{"compound": "Li2O", "space_group": "Fm-3m", "system": "-1% biaxial strain in the (111) plane", "method": "LAK", "remark": "doubtful", "softest optical mode frequency at q = 0 (negative if unstable) [1/cm]": 446.3}
{"compound": "Cs3Bi7Se12", "space_group": "Cm, no. 8", "system": "under uniaxial strain of +1% in the [100] direction", "method": "PBEsol", "longest center-to-vertex distance in the Se coordination polyhedron [Å]": 3.178, "average Poisson strain [%]": -0.270}
{"compound": "Sc2Se3", "space_group": "Pnma, no. 62", "system": "under biaxial strain of +2% in the (100) plane", "method": "PBE0", "computed energy band gap [eV]": 1.78, "lab value": "unstrained Sc2Se3 (Fddd): band gap 2.13 eV"}
{"compound": "Ba2PCl", "space_group": "R-3m", "method": "PBE", "softest optical mode frequency at q = 0 (negative if unstable) [1/cm]": 70.73}
{"compound": "Pt2GaSb", "space_group": "Pmn21, no. 31", "method": "PBE", "atomic volume [Å3/atom]": 18.8}
{"compound": "beta-CuCl", "method": "GW (G₀W₀@PBE)", "computed lowest direct bandgap [eV]": 1.448, "lab value": "CuCl (F-43m): band gap 3.42 eV (single crystal, direct)"}
{"compound": "TaHfN2", "space_group": "P4/mmm, no. 123", "method": "LDA", "remark": "doubtful", "density of states within about 0.2 eV of the Fermi energy [states/eV per atom]": 0.358}
{"compound": "antiperovskite ZnCNi3", "system": "under biaxial strain of +3% in the (001) plane", "method": "LDA", "computed energy band gap [eV]": 0.00}
{"compound": "ordered Cd0.75Zn0.25", "space_group": "Pm-3m, no. 221", "method": "PET-OMat-S (machine-learned potential)", "E_f [eV per atom]": 0.05}
{"compound": "ScInO3", "space_group": "R-3c", "method": "PBE", "hole effective mass (harmonic mean over directions) [m_0]": 0.776}
{"compound": "Ga3PAsSb", "space_group": "Cm", "method": "MACE-MPA-0 (machine-learned potential)", "softest optical mode frequency at q = 0 (negative if unstable) [1/cm]": 68.22}
{"compound": "delafossite LaCuO2", "space_group": "R-3m", "method": "PBE", "E_f [eV per atom]": -2.29}